| Crystal | Symmetry | System | Theory | Remark | Result |
|---|---|---|---|---|---|
| Co9Ag2Cu | Pm | +1.5% shear strain between [100] and [010] | PET-OMat-S (machine-learned potential) | - | strain-induced change in total energy 0.546 meV atom⁻¹; shear stress σ<sub>s</sub> 0.951 GPa |
| ordered ZnS<sub>0.5</sub>Se<sub>0.5</sub> | P3m1, No. 156 | -3.6% biaxial strain in the (0001) plane | PBEsol | - | atomic volume 19.7 Å^3/atom |
| Ag1 Br1 Cl1 Na1 | R3m, No. 160 | - | MS2 | doubtful: it includes the strain energy of another functional's geometry | ΔE<sub>f</sub> -1.07 eV per atom |
| Nb-Co-Cu-Ag compound Nb<sub>2</sub>Co<sub>2</sub>CuAg | Pmma, No. 51 | +1.5% shear strain between [100] and [010] | WC | - | net spin moment 0.20 μB/atom |
| TaMnGe<sub>4</sub> (tantalum manganese germanide) | C2/m, No. 12 | +2.4% uniaxial strain along [010], other dimensions held | PBEsol | - | ⟨d<sub>NN</sub>⟩ 2.648 Å; minimum distance from Mn to its nearest neighbors 2.623 Å; maximum first-shell bond length around manganese 2.834 Å |
| Ni-Au compound Ni<sub>7</sub>Au | Fm-3m, No. 225 | - | EAM (force field) | - | Voigt–Reuss–Hill shear modulus 69.46 GPa; Hill Young's modulus E<sub>H</sub> 183.2 GPa; elastic stiffness coefficient c<sub>11</sub> 221.7 GPa; elastic stiffness coefficient c<sub>12</sub> 141.9 GPa; elastic stiffness coefficient c<sub>44</sub> 100.6 GPa; polycrystalline Poisson's ratio ν (Hill average) 0.319 |
| Ca1 Cd2 Mg2 S6 Zn1 | Cm, No. 8 | - | r2SCAN | doubtful | m<sub>h</sub>* (harmonic average over directions) 0.805 m0 |
| Hg1 Pb3 S1 Te3 | P3m1, No. 156 | - | PBE | - | ΔE<sub>f</sub> -0.23 eV per atom |